DFT results

amorphous hydrogenated silicon carbonitride (a-SiCN:H) containing 21 at.% hydrogen (Si46N32C26H28 model), reaction Si-H + H2 → Si-H + H2 of one molecule with one Si-H bond, at one 1.46 Å bond picked for a low product, with the attacked Si bonded to 1 H, 2 N and 1 C, and the leaving H to 1 Si, in the product
functional: r2SCAN+rVV10
remark: the glass is a bond-switching model
Si–H distance (attacked atom to the molecule's attacking atom): 1.46 Å